First-principles data

[GGA-PBEsol] LaCO (space group C2/m), boron atom occupying a carbon lattice site, substitution level 1/8: total magnetic moment per cell = 1 μ_B, max. atomic spin moment m_s = 0.313 μ_B